Computed values

SnO, sheet | DFT (LDA) | IP 5.49 eV
thortveitite-type indium digermanate (C2/m, no. 12), (110) surface, slab thickness = 5.2 Å | PBE0@PBE | IP 9.23 eV
GeAsSe (Pnna, no. 52), two-dimensional structure, 2 ML | PBEsol+D3(BJ) | IP 5.39 eV
quartz (silicon(IV) oxide) (P3₂21, no. 154), (0001) surface, slab thickness = 7.3 Å | PBEsol+D3(BJ) | IP 8.43 eV; vs measured: SiO2 (amorphous): ionisation energy 9.4 eV
hexagonal caesium magnesium chloride (P6₃/mmc, no. 194), (112̄0) surface, slab thickness = 11.2 Å | DFT-PBE | IP 6.77 eV
Al6P3Sb2As (C2), (100) surface, 6.1 Å film | DFT-PBEsol | IP 5.22 eV
rutile tin(IV) oxide (P4₂/mnm, no. 136), (001) surface, slab thickness = 8.0 Å | PBEsol+D3 | IP 6.40 eV; vs measured: SnO2 (P42/mnm): ionisation energy 8.6 eV
ordered Sn₀.₂₅Si₀.₇₅ (Fmm2, no. 42), (010) surface, 9.6 Å layer with hydrogen surface passivation | HSE06@PBE | IP 4.79 eV
cubic diamond (carbon), (110) surface, 10.1 Å layer with hydrogen surface passivation | revPBE+D3(BJ) | IP 2.98 eV
boron nitride (BN), two-dimensional structure, at an in-plane biaxial strain of +1.6% | DFT (LDA) | IP 6.23 eV
AlInZnO₄ (R3m, no. 160), (112̄0) surface, slab thickness = 6.6 Å | HSE03 | IP 7.05 eV
ordered GaP₀.₄As₀.₄Sb₀.₂ (R3m, no. 160), (112̄0) surface, slab thickness = 8.1 Å | DFT-PBE | IP 4.95 eV